{"formula": "K2CuAuCl6", "sg": "I4/mmm", "case": "+1.5% biaxial strain in the (001) plane, other dimensions held", "xc": "DFT (PBEsol)", "energy relative to the unstrained cell [meV/atom]": 1.381, "mean in-plane stress, positive in tension [GPa]": 0.855}